| Formula | Space group | Method | Average linear thermal expansivity at room temperature [10⁻⁶/K] | Average linear thermal expansion coefficient between 300 and 1000 K [10⁻⁶/K] | Mean linear CTE at room temperature (full QHA) [10⁻⁶/K] | Mean Gruneisen coefficient γ(300 K) | Rate of pressure rise with temperature at constant volume at room temperature [MPa/K] | Volumetric expansion from zero-point vibrations relative to the static lattice [% of volume] |
|---|---|---|---|---|---|---|---|---|
| tetragonal ordered Cd₀.₅Zn₀.₅Te | P4̄m2 | r2SCAN+rVV10 | 7.1 | 7.4 | 7.4 | 0.77 | 0.98 | 0.31 |
| orthorhombic YOF | Pnma | r2SCAN meta-GGA | 8.9 | 10.1 | 9.3 | 1.36 | 3.4 | 0.71 |